First-principles data

## LiNdCl4 [I41/a]
r2SCAN+rVV10 results
formation energy: -2.53 eV per atom

## Ba8Zr3Sb4O24 (110) [No. 139]
r²SCAN results
remark: may be polar
surface energy: 1.28 J/m²

## Ni2Pd [Immm]
PBEsol results
mean spin polarisation of a current that phonons alone scatter: 79 %
largest spin polarisation along any direction of a current that phonons alone scatter: 81 %
size of the mean spin polarisation of a current that phonons alone scatter: 79 %
phonon-limited resistivity at 300 K along the best direction: 2.26 μΩ cm

## Ca2AlO3Br [No. 129]
QSGW with the vertex results
band gap by QSGW with the vertex: 7.91 eV
least direct gap by QSGW with the vertex: 8.23 eV

## Na2HgSiO4 [No. 121]
r²SCAN results
formation energy: -1.96 eV per atom

## Mg2Cd2Te3Se [C2]
ensemble Monte Carlo (on r2SCAN's valleys corrected by HSE06) results
mean velocity of electrons over their first 50 nm at 100 kV/cm: 2.61 10⁷ cm/s
drift velocity of electrons at 100 kV/cm: 0.84 10⁷ cm/s

## HgIn2Te2 [No. 11]
r2SCAN, intrinsic part, bands filled at 300 K results
spin Hall conductivity in r2SCAN with the spin along its own flow: 86 ħ/e S/cm
spin Hall conductivity in r2SCAN: 83 ħ/e S/cm

## KBaGa [No. 164]
PBEsol results
density: 2.89 g/cm³
energy above competing phases: 15 meV/atom
states at Fermi level: 0.75 per eV per atom

## double perovskite La2FeCrO6 [No. 14]
r2SCAN+U results
remark: without LO-TO splitting
highest zone-center phonon frequency: 694 cm⁻¹

## In2Sn3S7 [No. 11]
r2SCAN+rVV10 results
density: 4.96 g/cm³
energy above competing phases: 31 meV/atom
cohesive energy: 3.70 eV/atom

## Sr2Ge [No. 225]
HSE06 results
calculated band gap: 0.77 eV

## Be5Te3Se2 [C2], temperature: 300, mass of: Be, mass: 112.4
Boltzmann equation in r2SCAN+rVV10, with Be's mass set to 112.4 results
mean lattice thermal conductivity at 300 K by the Boltzmann equation in r2SCAN, with one element's mass changed: 17.24 W/(m K)
lattice thermal conductivity in its best direction at 300 K by the Boltzmann equation in r2SCAN, with one element's mass changed: 18.11 W/(m K)
lattice thermal conductivity in its worst direction at 300 K by the Boltzmann equation in r2SCAN, with one element's mass changed: 16.56 W/(m K)
ratio of the best direction's lattice thermal conductivity to the worst's at 300 K by the Boltzmann equation in r2SCAN, with one element's mass changed: 1.09
mean lattice thermal conductivity with one isotope of each element at 300 K by the Boltzmann equation in r2SCAN, with one element's mass changed: 17.43 W/(m K)
mean width of the phonons, as a share of their frequency, at 300 K by the Boltzmann equation in r2SCAN, with one element's mass changed: 0.68 %

## LiTi2S4 [No. 12]
r²SCAN results
resistivity at 300 K of a square wire 8 nm wide in r2SCAN, with any correction for spin-orbit coupling: 61.5 μΩ cm
Drude lifetime of the electrons at 300 K in r2SCAN, with any correction for spin-orbit coupling: 7.5 fs
phonon-limited resistivity at 77 K by Ziman's formula: 11.02 μΩ cm
plasma energy in r2SCAN, with any correction for spin-orbit coupling: 2.94 eV
rise of the phonon-limited resistivity with temperature at 300 K in r2SCAN, with any correction for spin-orbit coupling: 0.373 % per K
ratio of the highest to the lowest resistivity by direction in r2SCAN, with any correction for spin-orbit coupling: 7.80

## YSc3S6 [No. 11]
Boltzmann equation in r2SCAN+rVV10 results
share of the lattice thermal conductivity that is tunnelling between modes at 300 K by the Boltzmann equation in r2SCAN: 9.55 %
ratio of the best direction's lattice thermal conductivity to the worst's at 300 K by the Boltzmann equation in r2SCAN: 2.41
lattice thermal conductivity in its worst direction at 300 K by the Boltzmann equation in r2SCAN: 2.28 W/(m K)
mean width of the phonons, as a share of their frequency, at 300 K by the Boltzmann equation in r2SCAN: 1.39 %
mean lattice thermal conductivity at 300 K by the Boltzmann equation in r2SCAN: 3.76 W/(m K)

## PbCl2-type BaBrCl [Pnma]
r2SCAN+rVV10 results
volume: 32.3 Å³ per atom

## BiIn3Te2 [I4/mmm]
r2SCAN+rVV10 results
calculated band gap: 0.00 eV